DFT results

Q: What does SevenNet-0 (machine-learned potential) give for Pb2CdRh2Ge (#42) (remark: doubtful: the cell and its end members may not have kept one structure)?
A: The energy of mixing from Rh2CdPb3 and Rh2CdGe3 in the Fmm2 structure is 56.77 meV/atom.